DFT results

| crystal | system | theory | remark | IR intensity increase ΔI per cell, as one line of the same peak height [km/mol] |
|---|---|---|---|---|
| (101)-oriented alpha-cristobalite SiO₂ with 4.9 Q3 Si-OH surface sites per nm² | gain peak (mostly the O-H stretch of OH bonded to Si) in the infrared difference spectrum (after less before, reacting groups only, field normal to the surface, 20 cm-1 line width) of the step O-Ru(C5H5)* + H2O → O-Ru(OH)* + CpH (earlier: RuCp2 binds at O-H and loses Cp as CpH), lateral cell size 1.6 nm² | r²SCAN+rVV10 | not checked against measurements; the product may have lower forms | 14 |